{"compound": "hydroxylated α-Al₂O₃(11̄02) with 4.1 terminal and 4.1 bridging OH per nm²", "system": "ordered monolayer of the aminosilane C22H49NSi (O-H* + R-SiMe2(NMe2) → O-SiMe2R* + HNMe2, R = octadecyl), surface density 2.05 molecules per nm², 1 in each cell", "method": "BEEF-vdW on rev-vdW-DF2 geometries", "remark": "not checked against measurements", "per-molecule reaction energy ΔEr (from the uncoated surface and gaseous reactant, ΔEr < 0 favorable) [eV]": -2.17}